DFT results

formula  symmetry  case  functional  remark  theoretical bandgap [eV]
ordered Ba0.5Sr0.5F  C2/m  -  AM05  -  0.00
V2Pt3  I4/mmm  -  WC  -  0.00
Ca2PCl  R-3m  -  DFT (LDA)  -  1.09
Z-phase TaCrN  P4/nmm  (100) biaxial strain, ε = +1%  r2SCAN-L  -  0.00
SrZnOTe  P63mc  (10-10) biaxial strain, ε = +0.75%  r2SCANh  -  2.93
TaZnAg  P4/nmm  using the TaAuAg cell parameters  DFT (PBEsol)  -  0.00
Cd4SSe2Te  R3m  -  hybrid DFT (HSE06)  -  0.82
chalcopyrite BeSiN2  I-42d  at 7.5 GPa  DFT (r2SCAN)  -  4.22
Mg2Pb2SnS5  R3m  uniaxial [0001] strain of +2.4%  vdW-DF-C09  -  0.22
HfNi2Si2  I4/mmm  under 5 GPa  r2SCAN-L  -  0.00
YTlGeI6  P312  -  evGW0@r2SCAN  -  4.12
Te2Se  R3m  under 1.5 GPa  HSE06+D3(BJ)  -  0.56
ordered AlAs0.4P0.6  R3m  +1.5% biaxial strain in (0001), no Poisson relaxation  DFT (r2SCAN)  -  1.74
ordered Cs0.25K0.75H  I4/mmm  under 1.5 GPa  DD-r2SCANH  -  5.12
HfZrCo2Zn  Imm2  uniaxial [010] strain of +2.25%  DFT (PBEsol)  -  0.00
ordered GeS0.5Te0.5  R-3m  -  DFT (PBEsol)  doubtful: the gap is so narrow that the bands may be crossed or inverted  0.07
LiNa2BN2  I4/mmm  -  DFT (LDA)  -  1.30
ordered GaP0.5Sb0.5  R3m  +2.4% strain along the [0001] axis, no transverse cell relaxation  DFT (PBEsol)  -  0.00
Zn2PtAg  Pmmm  -  hybrid DFT (HSE06)  -  0.00
Pb3SnS4  Amm2  -  GW (G0W0 from PBE)  -  1.02
Na2MgHgF6  R3  -  hybrid DFT (HSE06)  -  5.02
Ra2ZnWO6  Fm-3m  -  hybrid DFT (HSE06)  -  4.55
Zr2SiGeTeSe  Pmm2  -  hybrid DFT (HSE06)  -  0.00
WAgGa2  P4/mmm  -  SCAN  -  0.00